Computed values

When ordered Sc0.5Al0.5N (P4/mmm, tetragonal) ((001)-plane biaxial strain: +2.4%, cell clamped out of plane) is calculated with PET-MAD-S 1.6 (machine-learned potential), the energy relative to the unstrained cell is 17.39 meV/atom and the mean in-plane stress, positive in tension is 10.90 GPa. We ran PBEsol on Li2BeSnTe4 (I-4, tetragonal) and found that its lowest optical phonon at the zone centre (negative if imaginary) is 43.26 cm⁻¹, its mean electronic relative permittivity is 8.143 and its long-wavelength refractive index (mean over directions) is 2.854. When LaCuBN (P4/nmm, tetragonal) is calculated with PET-OMAD-S (machine-learned potential), the lowest optical phonon at the zone centre (negative if imaginary) is 34.52 cm⁻¹. When K3In2I5 (C2/m, monoclinic) is calculated with HSE06, the calculated smallest direct gap is 3.166 eV. When BiSbSe3 (P2/m, monoclinic) is calculated with LDA (remark: doubtful: it includes the strain energy of another functional's geometry), the formation energy is -0.29 eV per atom. When AlAgZn (P-6m2, hexagonal) is calculated with AM05, the volume is 16.0 Å³ per atom. When TiMo2AlC2 MAX phase is calculated with SevenNet-0 (machine-learned potential), the bulk modulus is 182 GPa. When Sr2ZnSbBi (Cmc2_1, orthorhombic) is calculated with optB88-vdW (remark: doubtful: it includes the strain energy of another functional's geometry), the formation energy is -0.80 eV per atom.